Calculated properties

With r²SCAN-D4/SMD//B3LYP-D4, we obtain for water-induced Si–O bond scission in aqueous Si(OH)2F-OSi(OH)3 (a molecular model of SiO2) (6 additional explicit water molecules, pure water, associative mechanism) (remark: this method missed its lab check; in ωB97M-V/SMD it lies below a neighboring minimum, so is no barrier from that side) a G_rel of the 2nd TS (H transfer, 25 °C, reference: reactants at infinite separation) of 19.9 kJ/mol and a Gibbs free energy of the fourth transition state (Si-O bond cleavage) relative to the separated reactants at 25 °C of 29.8 kJ/mol.